Crystal  Case  Functional  Remark  Nuclear quadrupole coupling constant C_Q of ⁶⁷Zn [MHz]  EFG asymmetry parameter η
amorphous-phase InGaZnO$_4$  Zn atom (bonded to 5 O; 3.85 Å from the defect) at interstitial H (charge -1; as H on metal; nearest metals Zn at 1.8 Å, In at 2.0 Å, Ga at 2.8 Å, Ga at 3.1 Å and In at 3.2 Å)  DFT-r2SCAN  such values missed their lab check; a learned potential made the glass; usually not the lowest form at this charge  23.0  0.82